Crystal  Space group  Case  Theory  Undoped Seebeck coefficient at 600 K [μV K⁻¹]
Au2SbAsTe2  P21/c  temperature: 600, bands: hse06  Boltzmann transport at a constant relaxation time (r2SCAN's bands fitted to HSE06's, with spin-orbit coupling)  -128